Simulation summary

r²SCAN+rVV10 predicts that the (1 0 0) facet of Ir2Co (space group C2/m, No. 12) (18.6 Å thick film) has an electronic density of states near the Fermi level (within about 0.2 eV) of 0.997 states/eV per atom, a DOS spin polarization near EF of -8.93 % and a maximum atom-resolved spin moment of 2.129 μ_B.

HSE06 predicts that the (11-20) facet of NiPtBi2 (space group P-3m1, No. 164) (8.5 Å thick film) has an electronic density of states near the Fermi level (within about 0.2 eV) of 0.331 states/eV per atom.

PBEsol+SOC gives the (0 0 1) facet of UTcC2 (space group Pnma, No. 62) (16.4 Å thick film) an electronic density of states near the Fermi level (within about 0.2 eV) of 1.368 states/eV per atom.

HISS gives the (110) surface of GdRhSi (space group Pnma) (3.7 Å film) an electronic density of states near the Fermi level (within about 0.2 eV) of 0.362 states/eV per atom, a DOS spin polarization near EF of 5.41 % and a maximum atom-resolved spin moment of 7.274 μ_B.

r2SCAN predicts that the (11-20) facet of PdNiAuIn2 (space group P3m1, No. 156) (6.5 Å thick film) has an electronic density of states near the Fermi level (within about 0.2 eV) of 0.505 states/eV per atom.

LDA gives the (101) surface of Y4Sc3 (space group I4/mmm) (13.6 Å film) an electronic density of states near the Fermi level (within about 0.2 eV) of 1.808 states/eV per atom.

PBEsol gives the (0 1 0) facet of Y6CSe5 (space group C2/m, No. 12) (11.9 Å thick film) an electronic density of states near the Fermi level (within about 0.2 eV) of 0.607 states/eV per atom.

PBEsol gives a thin film exposing the (101) face of BaMgAu (~12 Å thick, indexed on the ordered crystal's axes, outermost Au replaced by Cu) an electronic density of states near the Fermi level (within about 0.2 eV) of 0.767 states/eV per atom.

PBEsol predicts that the (1 0 0) facet of Ti3Ge (space group Cmcm, No. 63) (9.0 Å thick film) has an electronic density of states near the Fermi level (within about 0.2 eV) of 1.247 states/eV per atom.

r2SCAN predicts that the (11-20) facet of Sr2Ag6Sn (space group P-3m1, No. 164) (11.9 Å thick film) has an electronic density of states near the Fermi level (within about 0.2 eV) of 0.365 states/eV per atom.

LDA gives a two-dimensional crystal of Hf3S4Te2 (space group C2/m, No. 12) (2-layer) an electronic density of states near the Fermi level (within about 0.2 eV) of 0.164 states/eV per atom.

HSE06 gives the (11-20) facet of CaPtAl2 (space group R3m, No. 160) (8.6 Å thick film) an electronic density of states near the Fermi level (within about 0.2 eV) of 0.380 states/eV per atom.

SCAN+rVV10 predicts that the (0 0 1) facet of bcc Ta (8.2 Å thick film) has an electronic density of states near the Fermi level (within about 0.2 eV) of 0.777 states/eV per atom.

r2SCAN predicts that the (1 0 0) facet of CuZn3Ga (space group Cmcm, No. 63) (8.6 Å thick film) (remark: doubtful) has an electronic density of states near the Fermi level (within about 0.2 eV) of 0.316 states/eV per atom.

r2SCAN predicts that the (11-20) facet of FePt2Ni2 (space group R3m, No. 160) (5.3 Å thick film) has an electronic density of states near the Fermi level (within about 0.2 eV) of 0.735 states/eV per atom, a DOS spin polarization near EF of -51.28 % and a maximum atom-resolved spin moment of 3.265 μ_B.

HSE06 predicts that the (1 1 0) facet of Hf3TiPd2 (space group P4mm, No. 99) (6.8 Å thick film) has an electronic density of states near the Fermi level (within about 0.2 eV) of 0.557 states/eV per atom.